Simulation summary

crystal	symmetry	method	elastic constant C44 [GPa]	Poisson's ratio (Hill average)	longitudinal speed of sound in a polycrystal [km/s]	transverse speed of sound in a polycrystal [km/s]	elastic Debye temperature [K]
rhombohedral Mg3Pt2In2	R-3m	PET-OMat-S (machine-learned potential)	19.90	0.384	3.676	1.597	199.1